First-principles data

Compound & Space group & System & Functional & Remark & ¹⁷O isotropic hyperfine coupling constant [MHz] & Anisotropic part b of the ¹⁷O hyperfine interaction (A∥ = a_iso + 2b) [MHz] & ¹⁷O NQCC [MHz] & Voronoi spin population of the atom [electrons] \\
\hline
ferroelectric orthorhombic hafnium oxide & - & magnesium–lanthanum complex (Mg_Hf–La_Hf), charge 0, spin 1/2, about C1 symmetry, nucleus: O with 2 Hf at 2.11 to 2.17 Å and 1 Mg at 2.46 Å, with the most spin & DD-PBE0 on HSE06 geometries & the electron may be partly the host's own & -41.3 & -118 & -13.3 & 0.773 \\
HZO (HfZrO4) & Pc & tantalum–aluminum complex (Ta_Hf–Al_Hf), polar orthorhombic phase, Hf and Zr in alternate (001) planes, charge +1, spin 1/2, about C1 symmetry, nucleus: O with 1 Al at 1.95 Å, 1 Zr at 2.37 Å and 1 Hf at 2.47 Å, with the most spin & DD-PBE0 on HSE06 geometries & - & -44.0 & -117 & -12.5 & 0.768 \\